Simulation summary

Q: What does SOGGA give for SrGe2Cl6 in C2/m?
A: The hole effective mass m_h* harmonically averaged over directions is 2.607 m0.

Task: estimate the DFT-PBEsol result for CrNi2Ag in P4/mmm (at p = 2.5 GPa).
Answer: frequency of the lowest Γ-point optical mode (negative values denote imaginary frequencies) 109.0 cm-1

In the lab, In2Ge2O7 (C2/m) shows a band gap of 4.43 eV.
Q: What does r2SCAN+D3(BJ) give for thortveitite-type indium germanate in C2/m?
A: The theoretical lowest direct band-gap energy E_dir is 2.807 eV.

Task: estimate the DFT-r2SCAN result for V3Al in P4/mmm (biaxially strained by -1.6% in the (100) plane).
Answer: frequency of the lowest Γ-point optical mode (negative values denote imaginary frequencies) 184.7 cm-1

Q: What does DFT-PBEsol give for PbSnSSe in R3m (biaxially strained by +2.4% in the (0001) plane)?
A: The frequency of the lowest Γ-point optical mode (negative values denote imaginary frequencies) is -27.77 cm-1.

Q: What does DFT-PBEsol give for V5Ni in Cmmm (at 6 GPa) (remark: without LO-TO splitting)?
A: The highest-frequency Γ mode without LO–TO splitting is 319 cm-1.

Task: estimate the DFT-r2SCAN result for Mg2CdZnO4 in I-42m (+2.4% biaxial strain in the (001) plane) (remark: without LO-TO splitting).
Answer: highest-frequency Γ mode without LO–TO splitting 521 cm-1

Task: estimate the r2SCAN-L result for ordered Cs0.5Rb0.5CdBi in P4mm.
Answer: volume 38.1 Å³ per atom